compound  case  functional  remark  average nearest-neighbour bond length in cation plane 1 starting from the polarisation's positive face [angstrom]  average nearest-neighbour bond length in cation plane 2 starting from the polarisation's positive face [angstrom]
Pca2_1 Hf0.5Zr0.5O2 (111) slab in vacuum (2 cation layers)  spontaneous polarization along c, Hf/Zr/Hf/Zr plane sequence, 4 H2O/45 Å² adsorbed on each face, 1 H⁺/45 Å² shifted from the + face to the − face  r2SCAN+rVV10  not checked against measurements  2.146  2.139